First-principles data

formula  symmetry  system  theory  remark  result
monoclinic HfO2  P21/c  Mg on Hf's site next to Si on Hf's site, charge -2  r2SCAN  -  net atomic charge from Bader analysis for one Hf atom 3.9 Å from the center of the defect 2.63 e; net atomic charge from Bader analysis for one O atom 4.3 Å from the center of the defect -1.30 e
OH-terminated α-cristobalite SiO₂(101) bearing 4.9 single Si–OH groups per square nanometer  -  Hf atom (in C9H17HfN2; bonded to 2 N and 5 C, and to O of the surface) of the adsorbed product of the step O-H* + HfCp(NMe2)3 → O-Hf(C5H5)(NMe2)2* + HNMe2, adsorbed at an areal density of 0.61/nm²  r2SCAN on r2SCAN+rVV10 geometries  the product may have lower forms  ground-state QTAIM charge of Hf 2.34 e; Bader charge of Hf with the core hole (hole charge included) 2.33 e; Bader electrons gained by the adsorbate upon core-hole creation (overestimates the charge transfer) 0.19